{"formula": "amorphous InGaZnO₄ quenched at 3 K/ps", "case": "In atom (bonded to 6 O; 3.85 Å from the defect) at an O vacancy holding one H (charge +1; as H on metal; the missing O was bonded to 2 In and 1 Ga; nearest metals Ga at 1.9 Å, In at 2.0 Å, In at 2.4 Å, Ga at 3.3 Å and Zn at 3.4 Å)", "xc": "r2SCAN", "remark": "such values missed their lab check, which had only other elements; a learned potential made the glass", "¹¹⁵In nuclear quadrupole coupling constant (C_Q) [MHz]": 166, "electric-field-gradient (EFG) asymmetry η": 0.49}